- ScHfIr₂ in P4/mmm, tetragonal: hybrid DFT (HSE06) (remark: doubtful) density of states within about 0.4 eV of the Fermi level 0.318 states/eV per atom
- BaAg10Zn2 in P-1: r²SCAN+SOC density of states within about 0.4 eV of the Fermi level 0.316 states/eV per atom
- ordered In₀.₈Ga₀.₂P₀.₂Sb₀.₈ in Cm, monoclinic, (010) surface plane, 8.9 Å thick: HISS theoretical smallest direct gap 1.713 eV
- ordered Ba₀.₅Sr₀.₅Al in Cmcm, orthorhombic: DFT (PBEsol) density of states within about 0.2 eV of the Fermi level 0.688 states/eV per atom
- Sr₂TiOsO₆ in Fm3̄m, cubic, neutral Va(O) center, 40-atom host supercell: HSE03 (remark: doubtful: the run may have ended in a false, metastable or unconverged electronic or spin state) density of states within about 0.4 eV of the Fermi level 0.411 states/eV per atom
- Sr₂ZnNP in P2₁/m, monoclinic: mBEEF energy of formation -0.92 eV/atom
- VRh₂ in Pnma, orthorhombic, (001) surface plane, 15.3 Å thick: hybrid DFT (HSE06) theoretical band gap 0.00 eV
- Fr₂LiAlF₆ in P3̄m1, trigonal, neutral Fᵢ center, 30-atom host supercell: DFT (r2SCAN) net spin moment of the cell 1 μB, largest spin moment on one atom 0.627 μB
- iron(III) arsenate in Pmn2₁, orthorhombic, (100) surface plane, 8.7 Å thick: hybrid DFT (HSE06) (remark: not the ground state) theoretical band gap 2.96 eV
- YAgSeTe in Cmm2, orthorhombic, neutral Se(Ag) center, 32-atom host supercell: DFT (r2SCAN) mean outward shift of the defect site's first shell of neighbours 0.245 Å, largest shift of a host atom 0.980 Å
- ordered In₀.₅Ga₀.₅S₀.₇₅Se₀.₂₅ in R3m, rhombohedral: r²SCAN+D3(BJ) lattice constant a 3.774 Å, lattice constant c 48.17 Å
- ordered Ca₂NCl₀.₅I₀.₅ in R3̄m, rhombohedral, (112̄0) surface plane, 3.7 Å thick: SOGGA (remark: doubtful: it includes the strain energy of another functional's geometry) surface energy 0.57 J/m2
- ZnAl in P4/mmm, tetragonal, Cu(Zn) center, on 1 of 16 sublattice sites: DFT (PBEsol) (remark: doubtful) substitution energy -0.31 eV
- AgCu₂Al₄ in R3̄m, rhombohedral, Zn(Al) center (next to 12 Al), on 1 of 16 sublattice sites: mBEEF density of states within about 0.4 eV of the Fermi level 0.263 states/eV per atom
- ordered W₀.₇₅Mo₀.₂₅Si₂ in Cmmm, orthorhombic: PET-OMat-S (machine-learned potential) energy of formation -0.37 eV/atom
- Ir₂PdSn₄ in R3̄m, rhombohedral, (101̄1) surface plane, 10.8 Å thick: DFT (r2SCAN) theoretical band gap 0.00 eV